Calculated properties

According to PET-OMat-S (machine-learned potential), ordered Si₀.₈₇₅Ge₀.₁₂₅ (space group P4̄3m, No. 215) has a maximum zone-centre phonon frequency ω_max of the modelled cell of 494.1 cm^-1 and a ΔE_mix vs. Fd3̄m Ge and Fd3̄m Si of 7.973 meV per atom. According to PBEsol, LiH₂OBr (space group Cmcm, No. 63) has a maximum zone-centre phonon frequency ω_max of the modelled cell of 3328 cm^-1. At the PBE level, Si5GeN8 (space group R-3m) shows a maximum zone-centre phonon frequency ω_max of the modelled cell of 908.4 cm^-1 and an enthalpy of mixing ΔH_mix from the Fd3̄m end members Ge₃N₄ and Si₃N₄ of 38.42 meV per atom. According to PBEsol, Cs₂AgInBr₃Cl₃ (space group Fmm2, No. 42) has a maximum zone-centre phonon frequency ω_max of the modelled cell of 238.8 cm^-1. At the rigid-ion Morse (force field) level, BaSrTi2O6 (space group R3m) (remark: doubtful: this method may have relaxed the cell to another structure than the given one) shows a maximum zone-centre phonon frequency ω_max of the modelled cell of 814.3 cm^-1. At the PBEsol level, Ti3GeO8 (space group P3m1) shows a maximum zone-centre phonon frequency ω_max of the modelled cell of 1015 cm^-1. At the PBEsol level, a sheet of VCrCl₆ shows a maximum zone-centre phonon frequency ω_max of the modelled cell of 376.8 cm^-1 and a largest atomic spin magnetic moment of 2.719 Bohr magnetons. According to LDA, α-quartz GeO2 (space group P3221) has a maximum zone-centre phonon frequency ω_max of the modelled cell of 866.2 cm^-1. At the LDA level, ordered CdTe₀.₇₅Se₀.₂₅ (space group P4̄3m, No. 215) shows a maximum zone-centre phonon frequency ω_max of the modelled cell of 174.2 cm^-1 and an enthalpy of mixing ΔH_mix from the F4̄3m end members CdSe and CdTe of 10.31 meV per atom. According to PET-OMAD-S (machine-learned potential), SnPbSi₂S₆ (space group R3, No. 146) has a maximum zone-centre phonon frequency ω_max of the modelled cell of 614.7 cm^-1. At the PET-OMat-S (machine-learned potential) level, ordered YSc₁.₅Al₁.₅N₄ (space group Pmm2, No. 25) shows a maximum zone-centre phonon frequency ω_max of the modelled cell of 711.9 cm^-1. According to PBE, ilmenite-type magnesium metasilicate has a maximum zone-centre phonon frequency ω_max of the modelled cell of 758.6 cm^-1. According to PBEsol, ThOS (thorium oxysulfide) (space group P4/nmm, No. 129) has a maximum zone-centre phonon frequency ω_max of the modelled cell of 512.2 cm^-1. According to GFN1-xTB (tight binding), ordered Si₀.₇₅Ge₀.₂₅ (space group P4̄m2, No. 115) has a maximum zone-centre phonon frequency ω_max of the modelled cell of 435.4 cm^-1 and a ΔE_mix vs. Fd3̄m Ge and Fd3̄m Si of -71.55 meV per atom. At the r2SCAN level, 3C-silicon carbide (space group F4̄3m, No. 216) shows a maximum zone-centre phonon frequency ω_max of the modelled cell of 833.1 cm^-1. At the SevenNet-0+D3(BJ) (machine-learned potential) level, Ca₁₂BiP₂Sb₃O₃ (space group Fmm2, No. 42) shows a maximum zone-centre phonon frequency ω_max of the modelled cell of 384.0 cm^-1 and an enthalpy of mixing ΔH_mix from the I4mm end members Ca₄BiSbO and Ca₄PSbO of 0.164 meV per atom.